DFT results

VCr4Ga (C2/m); r2SCAN; average QTAIM atomic volume of V: 11.9 Å^3; average QTAIM atomic volume of Cr: 13.1 Å^3; average QTAIM atomic volume of Ga: 16.1 Å^3
Co1 Mg2 Zr1 (P4mm, no. 99); r2SCAN; average QTAIM atomic volume of Mg: 13.5 Å^3; average QTAIM atomic volume of Zr: 21.2 Å^3; average QTAIM atomic volume of Co: 28.7 Å^3
Bi3 Mn1 Rh1 (Cmmm, no. 65); r2SCAN+rVV10; average QTAIM atomic volume of Mn: 14.0 Å^3; average QTAIM atomic volume of Rh: 19.0 Å^3; average QTAIM atomic volume of Bi: 30.7 Å^3
B1 F1 Se1 (Pm, no. 6); r2SCAN+rVV10; average QTAIM atomic volume of B: 4.8 Å^3; average QTAIM atomic volume of Se: 26.1 Å^3; average QTAIM atomic volume of F: 14.8 Å^3
ordered Hf0.5Zr0.5 (Pmma, no. 51); r2SCAN; average QTAIM atomic volume of Hf: 25.2 Å^3; average QTAIM atomic volume of Zr: 20.6 Å^3
Fe1 P4 Ru6 (P-6m2, no. 187); r2SCAN; average QTAIM atomic volume of Fe: 12.0 Å^3; average QTAIM atomic volume of Ru: 14.1 Å^3; average QTAIM atomic volume of P: 12.7 Å^3
Sr3Au2Ga4 (C2/m); r2SCAN; average QTAIM atomic volume of Sr: 19.8 Å^3; average QTAIM atomic volume of Au: 32.8 Å^3; average QTAIM atomic volume of Ga: 25.9 Å^3
Ac1 Li1 Pb1 Te3 (P21/m, no. 11); r2SCAN+rVV10; average QTAIM atomic volume of Li: 3.9 Å^3; average QTAIM atomic volume of Pb: 27.3 Å^3; average QTAIM atomic volume of Ac: 27.9 Å^3; average QTAIM atomic volume of Te: 47.5 Å^3